[r2SCAN] CaSe2 (space group I4/mcm): electron DOS effective mass = 2.2 m0, effective density of states in the conduction band at 300 K = 8e+19 per cm³, CB1–CB2 separation = 0.62 eV, effective hole mass = 0.43 m0, hole DOS effective mass = 0.54 m0, effective density of states in the valence band at 300 K = 9.9e+18 per cm³
[r2SCAN] Y2ScPt7P3 (space group I-4m2): elastic constant C11 = 261 GPa, elastic constant C12 = 121 GPa, elastic constant C13 = 143 GPa, elastic constant C33 = 274 GPa, elastic constant C44 = 54.0 GPa, elastic constant C66 = 42.0 GPa
[r2SCAN] Ti8C4N3 (space group C2/m): PDOS(EF) of titanium 3d orbitals per eV per atom of Ti = 0.45, PDOS(EF) of carbon 2p orbitals per eV per atom of C = 0.091, PDOS(EF) of nitrogen 2p orbitals per eV per atom of N = 0.087
[r²SCAN+rVV10] Cs2PbTeSe (space group P21/m): occupation n_5p per Cs atom = 6.0, centroid of the occupied Cs 5p PDOS (E_VBM = 0) = -8.47 eV, occupation n_6s per Pb atom = 1.8, centroid of the occupied Pb 6s PDOS (E_VBM = 0) = -7.49 eV, occupation n_6p per Pb atom = 2.0, occupation n_5s per Te atom = 1.8